r2SCAN+rVV10 gives Pd at the coincidence interface of Cu(111) with two sheets of graphene (most stable site, one solute atom per 0.66 nm², matched at 12:13 surface cells, rotated by 16.1°, graphene strained by -1.5% and -1.5%) (remark: an idealized interface, with no sites tried inside the graphene) a shortest Pd-Cu distance from the solute of 2.56 Å, a shortest Pd-C distance from the solute of 3.14 Å, a Bader partial charge of the Pd impurity atom of -0.37 e and a Voronoi cell volume of the Pd solute of 14.8 Å3.